Computed values

Task: estimate the r2SCAN+rVV10 with HSE06 band edges result for PbI2 on ZrS2 (remark: this method failed a lab check: barrier for holes).
Answer: valence band discontinuity ΔE_v (positive if higher in ZrS₂) -0.206 eV